First-principles data

rVV10 predicts that germanium monoxide in #44 has a calculated E_g of 2.06 eV.